Calculated properties

r2SCAN predicts that Ti substituting for Ga in NiGa2O4 (space group I41/amd) (1 in 8) (remark: doubtful: it includes the strain energy of another functional's geometry) has a ΔE_sub of -3.20 eV. r2SCAN+D3(BJ)-ATM gives a Lu-on-Pt substitution (Lu_Pt) in half-Heusler TiPtGe (space group F-43m, no. 216) (sublattice concentration 1/8) a ΔE_sub of 1.87 eV. HSE06 predicts that Zn substituting for Li in LiAg3Br4 (space group I-42m) (1 in 4) (remark: doubtful: it includes the strain energy of another functional's geometry) has a ΔE_sub of 3.16 eV. SG4 gives Te substituting for Se (site 2 of 2) in La6IrP2Se3 (space group P-1) (1 in 9) a ΔE_sub of 0.98 eV. r2SCAN+SOC gives a Zn-on-Ge substitution (Zn_Ge) (site 1 of 3) in La2Cu4Ge3As (space group P4mm, no. 99) (sublattice concentration 1/9) (remark: doubtful: it includes the strain energy of another functional's geometry) a ΔE_sub of 0.71 eV. PBEsol predicts that Se substituting for Sb (site 1 of 4) in Al6NAsSb4 (space group C2) (1 in 16) has a ΔE_sub of -1.36 eV. vdW-DF-C09 gives a Ta-on-Al substitution (Ta_Al) (site 2 of 3) in FeAl6 intermetallic (space group Cmcm, no. 63) (sublattice concentration 1/24) (remark: doubtful: it includes the strain energy of another functional's geometry) a ΔE_sub of 0.05 eV. HSE06 predicts that an O-on-N substitution (O_N) in SrNiSiN (space group P4/nmm, no. 129) (sublattice concentration 1/8) has a ΔE_sub of -3.34 eV. HSE06 predicts that Ni substituting for Si in LaPdGa2Si (space group C2) (1 in 5) has a ΔE_sub of 0.78 eV. PET-MAD-S 1.6 (machine-learned potential) predicts that a P-on-C substitution (P_C) (site 2 of 3) in tantalum titanium carbide (Ta4TiC5) (space group R-3m, no. 166) (sublattice concentration 1/20) has a ΔE_sub of 1.84 eV. PET-OMAD-S (machine-learned potential) gives a Ge-on-As substitution (Ge_As) (next to 4 Ga) in Ga4BAs5 (space group I-4, no. 82) (sublattice concentration 1/15) a ΔE_sub of 0.97 eV. r2SCAN+SOC gives a Zr-on-Hf substitution (Zr_Hf) in hafnium titanium nickel germanide (HfTiNi2Ge4) (space group P4mm, no. 99) (sublattice concentration 1/4) (remark: doubtful: it includes the strain energy of another functional's geometry) a ΔE_sub of -0.33 eV. HSE06 gives an Au-on-Pt substitution (Au_Pt) in MgLaPt intermetallic (space group P4/nmm, no. 129) (sublattice concentration 1/8) (remark: doubtful: it includes the strain energy of another functional's geometry) a ΔE_sub of 1.02 eV. rev-vdW-DF2 predicts that a Sb-on-N substitution (Sb_N) (site 5 of 5) in indium gallium nitride (In4GaN5) (space group R3m, no. 160) (sublattice concentration 1/15) (remark: doubtful: it includes the strain energy of another functional's geometry) has a ΔE_sub of 3.59 eV. r2SCAN+D3(BJ) predicts that a Lu-on-La substitution (Lu_La) (next to 3 As, 2 Bi and 1 Sb) in La4As2SbBi (space group P2/m, no. 10) (sublattice concentration 1/16) has a ΔE_sub of 0.75 eV. PBEsol predicts that an In-on-Cr substitution (In_Cr) in barium zirconium chromium oxide (Ba2ZrCrO6) (space group Fm-3m, no. 225) (sublattice concentration 1/4) has a ΔE_sub of 2.52 eV. r2SCAN gives a S-on-Sb substitution (S_Sb) in Ga4SnSb2Se (space group I-42m, no. 121) (sublattice concentration 1/8) (remark: doubtful) a ΔE_sub of -0.02 eV. PBEsol gives Rb substituting for K in KPbF2Br (space group C2/c) (1 in 6) a ΔE_sub of 0.10 eV. r2SCAN+D3(BJ)-ATM+SOC predicts that Bi substituting for Se in CdSe (space group Fm-3m) (1 in 16) (remark: doubtful: it includes the strain energy of another functional's geometry) has a ΔE_sub of 2.51 eV. r2SCAN+SOC predicts that a Li-on-Ti substitution (Li_Ti) in titanium monosulfide (TiS) (space group P63/mmc, no. 194) (sublattice concentration 1/18) (remark: doubtful: it includes the strain energy of another functional's geometry) has a ΔE_sub of 0.22 eV. PBEsol gives a Mn-on-Ti substitution (Mn_Ti) (next to 1 Rh and 12 Ti) in Ti5Rh intermetallic (space group P4/mmm, no. 123) (sublattice concentration 1/20) a ΔE_sub of -0.50 eV. HSE06 gives Al substituting for Ga in PdGa (space group P213) (1 in 16) a ΔE_sub of -0.50 eV. r2SCAN+rVV10+SOC gives Pd substituting for Nb in Nb3Ir (space group Pm-3n) (1 in 24) (remark: doubtful: it includes the strain energy of another functional's geometry) a ΔE_sub of 0.64 eV. MACE-MPA-0 (machine-learned potential) predicts that Mo substituting for W in β-WB (space group Cmcm) (1 in 14) has a ΔE_sub of -0.32 eV. PBEsol predicts that a Ti-on-Sn substitution (Ti_Sn) in Sn6SiO8 (space group I-4m2, no. 119) (sublattice concentration 1/12) has a ΔE_sub of -0.78 eV. PBEsol predicts that a Ni-on-Zn substitution (Ni_Zn) in Y4Au3Zn intermetallic (space group P4/mmm, no. 123) (sublattice concentration 1/4) has a ΔE_sub of 0.18 eV. rev-vdW-DF2 gives a Sb-on-Te substitution (Sb_Te) (site 2 of 7) in W4STe7 (space group Cm, no. 8) (sublattice concentration 1/14) (remark: doubtful: it includes the strain energy of another functional's geometry) a ΔE_sub of 1.05 eV. BEEF-vdW gives a Pb-on-Sb substitution (Pb_Sb) in stephanite (Ag5SbS4) (sublattice concentration 1/4) (remark: doubtful: it includes the strain energy of another functional's geometry) a ΔE_sub of 0.18 eV. PBEsol predicts that a Zn-on-In substitution (Zn_In) in tetragonal silver indium sulfide (sublattice concentration 1/8) has a ΔE_sub of 0.50 eV. optB88-vdW gives Pt substituting for Cd in Cu2CdSiS4 (space group Pmn21) (1 in 4) (remark: doubtful: it includes the strain energy of another functional's geometry) a ΔE_sub of 2.10 eV. PBEsol predicts that a W-on-In substitution (W_In) in rock-salt indium arsenide (space group Fm-3m, no. 225) (sublattice concentration 1/16) (remark: doubtful) has a ΔE_sub of 0.92 eV. PBEsol gives Sn substituting for Al (site 4 of 4) in MnAl5 (space group P21/m) (1 in 30) a ΔE_sub of 0.25 eV.